crystal & space group & method & shear modulus [GPa] & Young's modulus [GPa] \\
\hline
orthorhombic Zr5Ge2Bi2 & Cmce, #64 & DFT (r2SCAN) & 35 & 96 \\